Be4TeSe3 (P-43m, no. 215); PET-MAD-S 1.6 (machine-learned potential); energy of mixing from BeTe and BeSe in the F-43m structure 32.09 meV/atom